## 4H-silicon carbide in P6₃mc, No. 186, nearest-neighbor Fᵢ–Cl_C pair, 4H polytype, charge -1, spin 1/2, on the hexagonal site of C, about C1 symmetry, nucleus: C with 4 Si at 1.87 to 1.89 Å, 4.39 Å from the atom with the most spin
HSE06 results
principal ¹³C hyperfine value (smallest in size): 18.5 MHz
principal ¹³C hyperfine value (middle in size): 18.7 MHz
principal ¹³C hyperfine value (largest in size): 23.4 MHz
core-polarization part of the isotropic ¹³C hyperfine coupling: -1.19 MHz

## C in Fd-3m, Mg on C's site next to O on C's site, charge +2, spin 1, about C3v symmetry, nucleus: C with 4 C at 1.49 to 1.55 Å, 1.49 Å from the atom with the most spin, mean of 6 alike
HSE06 results
principal ¹³C hyperfine value (smallest in size): -3.80 MHz
principal ¹³C hyperfine value (middle in size): -7.72 MHz
principal ¹³C hyperfine value (largest in size): -8.71 MHz
core-polarization part of the isotropic ¹³C hyperfine coupling: -0.58 MHz